DFT results

Formula	Symmetry	System	Functional	Mean in-plane tensile surface stress [N/m]
damiaoite (PtIn2)	-	(100) slab, half a layer of In termination above Pt	r2SCAN	0.4
In4Sb3As	P-43m	(100) surface, ending in half a plane of Sb over 2 In	r2SCAN+rVV10	0.9
B1 HoS (111)	-	half a layer of S termination above Ho	r2SCAN	1.1
monoclinic Tl4S3 (100)	P21/c	S termination above 2 Tl	r2SCAN+rVV10	0.5